First-principles data

1. bare Pt(111) surface, Cl atom (in Cl3Ti; bonded to Ti) of the adsorbed product of the step TiCl4 → TiCl3* + Cl*, θ = 0.94 nm⁻²: r2SCAN+rVV10 (remark: the program warned about the relaxation's electronic state; the product may have lower forms) r(Cl-Ti) 2.19 Å, height h above the top non-H atom of the adsorbate-free slab 3.6 Å
2. clean TiN(100) surface, Cl atom (bonded to Ti of the surface) of the adsorbed product of the step TaCl5 → TaCl4* + Cl*, θ = 0.86 nm⁻²: r2SCAN+rVV10 (remark: the product may have lower forms) d(Cl–Ti_surf) 2.34 Å, height h above the top non-H atom of the adsorbate-free slab 2.4 Å